Mg2Cu2AsP in Imma, #74 was studied in rVV10 (remark: doubtful: it includes the strain energy of another functional's geometry), where its energy of mixing from MgCuAs and MgCuP in the P4/nmm structure equals 6.824 meV/atom.